## Mg2SiGeO6 (Cm, no. 8), neutral F interstitial, 30 atoms per supercell
HSE06@PBE results
calculated maximum gap around the Fermi energy: 3.810 eV
calculated occupied-unoccupied gap: 0.637 eV
total spin moment per cell: 1 μB
highest spin moment of any atom: 0.191 μB

## BiBe2I(11-20) (P3m1, no. 156), 6.2 Å thick
PBEsol results
remark: doubtful: the cells may differ in a second way, such as a distortion that only some of them made, so their differences needn't come from the stated change
E_vac − E_VBM: 4.21 eV

## Ti3W3Al2C4 (P-3m1)
PBEsol results
density of electronic states g(E) within roughly 0.4 eV on either side of the Fermi level: 0.421 states/eV per atom

## TiZrP2Cl2, Ga on the Ti site in a sheet, site fraction 1/6
PBEsol results
total spin moment per cell: 1 μB
highest spin moment of any atom: 0.099 μB

## indium metal, (0001) film, t ≈ 8 Å, outermost In atoms replaced with Ag
r2SCAN results
density of electronic states g(E) within roughly 0.2 eV on either side of the Fermi level: 0.346 states/eV per atom

## Bi2In2Ni3(001) (C2/m, no. 12), 15.4 Å thick
LDA results
electron work function: 4.46 eV

## marcasite-type iron diselenide (Pnnm, no. 58), Sb on the Se site, site fraction 1/16
PBEsol results
remark: doubtful: the moment doesn't fit the electron count, so bands are partly filled on this k-mesh
total spin moment per cell: 0.539 μB
highest spin moment of any atom: 0.107 μB

## SnSSe (P6_3mc, no. 186), sheet, 1 ML
r²SCAN+rVV10 results
remark: doubtful
conduction band minimum below the vacuum level: 5.40 eV

## SnZn2SiN4 (Pc, no. 7)
r2SCAN results
cell volume per atom: 11.8 Å3/atom

## Mg4S2SeTe (P3m1, no. 156), neutral Te vacancy, vs. pure elements, 32 atoms/cell
SevenNet-l3i5 (machine-learned potential) results
ΔEf: 2.58 eV

## Ga3SbAs2(11-20) (P3m1, no. 156), 6.3 Å thick
PET-MAD-S 1.6 (machine-learned potential) results
surface formation energy: 0.63 J m⁻²

## MoWTe4 (P-6m2, no. 187), Ta on the W site, -1.6% biaxial strain in the (0001) plane, 1/4 doping
PET-MAD-S 1.6 (machine-learned potential) results
remark: doubtful: it includes the strain energy of another functional's geometry
substitutional energy: -1.01 eV

## W2Se3Te (Pmn2_1, no. 31)
HSE06@PBE results
calculated bandgap: 1.29 eV

## SnIn6(100) (C2/m, no. 12), 11.2 Å thick
PBE results
electron work function: 3.94 eV

## NbTaSe2Te2 (P-6m2, no. 187)
PBE+D3(BJ) results
remark: doubtful
density of electronic states g(E) within roughly 0.4 eV on either side of the Fermi level: 0.800 states/eV per atom

## Co3Ir (Pm-3m)
PBEsol results
K0: 227 GPa